Simulation summary

crystal; case; functional; remark; result
one Li atom on a free-standing trigonal-prismatic (1H) WS2 monolayer missing one S atom from its upper face; where it lands from below; r2SCAN+rVV10; this method missed its lab check; height above the sheet's mid-plane -3.04 Å
one Sb atom on free-standing monolayer InSe with one Se vacancy in the upper face; where it lands from below; r2SCAN+rVV10; this method missed its lab check; height above the sheet's mid-plane -3.99 Å
single Ru adatom on a free-standing h-BN monolayer containing a single N vacancy; at the transition state for passing through; r2SCAN+rVV10; -; "height above the sheet's mid-plane 0.05 Å; Bader charge of Ru -1.12 e; Hirshfeld moment of Ru 0.74 μB; net spin moment 1 μB; shortest Ru-B distance 1.82 Å; deformation energy of the sheet 4.18 eV"
isolated Ti adatom on free-standing 1H-phase monolayer MoS2 with one S vacancy in the top surface, strained biaxially by +6% (tensile); at its deepest site; r2SCAN+rVV10; -; "height above the sheet's mid-plane 1.08 Å; Bader charge of Ti 1.24 e; Hirshfeld moment of Ti 0.00 μB; net spin moment 0 μB; shortest Ti-S distance 2.49 Å; shortest Ti-Mo distance 2.60 Å"
isolated Bi atom on substrate-free single-layer h-BN with a 21.8° misorientation tilt boundary of pentagons and heptagons having homonuclear N-N bonds; at the transition state for passing through; r2SCAN+rVV10; -; "height above the sheet's mid-plane -0.31 Å; Bader charge of Bi 1.24 e; Hirshfeld moment of Bi 0.53 μB; net spin moment 1 μB; shortest Bi-N distance 2.07 Å; shortest Bi-B distance 2.14 Å"
one W atom on free-standing monolayer h-BN with a single N vacancy; where it lands from below; r2SCAN+rVV10; this method missed its lab check; height above the sheet's mid-plane -1.74 Å
Pt adatom on a free-standing GaSe monolayer containing a single top-layer Se vacancy; where it lands from below; r2SCAN+rVV10; this method missed its lab check; height above the sheet's mid-plane -2.22 Å
one Sr atom on free-standing monolayer 1H-TaS2 with one S vacancy in the upper face; at the transition state for passing through; rev-vdW-DF2; -; "height above the sheet's mid-plane 0.24 Å; Bader charge of Sr 1.35 e; Hirshfeld moment of Sr 0.00 μB; net spin moment 0 μB; shortest Sr-S distance 2.70 Å; shortest Sr-Ta distance 3.20 Å"